DFT results

Task: estimate the PET-OMat-S (machine-learned potential) result for Ce2Al2GeSi in Imm2, orthorhombic.
Answer: compression modulus 75 GPa

Q: What does MACE-MPA-0+D3(BJ) (machine-learned potential) give for zinc-blende SnC?
A: The compression modulus is 161 GPa.

Q: What does MACE-MPA-0 (machine-learned potential) give for HfZr2CN2 in P3m1, trigonal?
A: The compression modulus is 260 GPa.

Q: What does PET-OMAD-S (machine-learned potential) give for ordered Ga0.5Al0.5P in R3m, rhombohedral?
A: The compression modulus is 81 GPa.

Q: What does MACE-MPA-0 (machine-learned potential) give for ScVGe2Si2 in Amm2, orthorhombic?
A: The compression modulus is 101 GPa.

Task: estimate the PBEsol result for B6P5N in Cm, monoclinic.
Answer: compression modulus 187 GPa

Task: estimate the PET-OMat-S (machine-learned potential) result for Hg2In3GaSe8 in C2, monoclinic.
Answer: compression modulus 25 GPa

Task: estimate the PBE result for SiSe2 in I-42d, tetragonal.
Answer: compression modulus 19 GPa

Task: estimate the PET-OMat-S (machine-learned potential) result for Pt10Cd2AsP in I4/mmm, tetragonal.
Answer: compression modulus 185 GPa

Task: estimate the MACE-MPA-0 (machine-learned potential) result for spinel ZnIn2O4 in Fd-3m.
Answer: compression modulus 135 GPa

Q: What does PBE+D3(BJ) give for H4MgCdO4 in C2/m, monoclinic?
A: The compression modulus is 53 GPa.

Task: estimate the PW91 result for ScInN2 in P4/mmm.
Answer: compression modulus 182 GPa

Q: What does PET-OMat-S (machine-learned potential) give for AuCuSn2 in P-3m1, trigonal?
A: The compression modulus is 73 GPa.

Task: estimate the MACE-MPA-0 (machine-learned potential) result for Dy2TaNbO8 in P2, monoclinic.
Answer: compression modulus 148 GPa

Q: What does SevenNet-l3i5+D3(BJ) (machine-learned potential) give for LaY2ScO6 in R3, rhombohedral?
A: The compression modulus is 132 GPa.

Task: estimate the CHGNet 0.3.0 (machine-learned potential) result for Cs3ScV2O8 in P-3m1.
Answer: compression modulus 39 GPa

Task: estimate the PBE result for AlGa3P4 in P-43m.
Answer: compression modulus 79 GPa

Q: What does PBEsol give for Ga2PAs in Pmn21?
A: The compression modulus is 77 GPa.

Q: What does LDA give for SnPbS2 in P4/mmm, tetragonal?
A: The compression modulus is 66 GPa.

Task: estimate the MACE-MPA-0 (machine-learned potential) result for MgIn2SnN4 in Pm, monoclinic.
Answer: compression modulus 123 GPa

Q: What does MACE-MPA-0 (machine-learned potential) give for LaSn4 in Cmcm, orthorhombic?
A: The compression modulus is 51 GPa.

Task: estimate the PBEsol result for PdNiGeSi in Pmm2, orthorhombic.
Answer: compression modulus 163 GPa

Task: estimate the PET-OMat-S (machine-learned potential) result for AgCuS2 in P21/c (remark: doubtful: it relaxed to a cell whose proportions differ from the given one's by over 8%).
Answer: compression modulus 40 GPa

Q: What does PET-OMat-S (machine-learned potential) give for TaFe in Pm-3m, cubic?
A: The compression modulus is 207 GPa.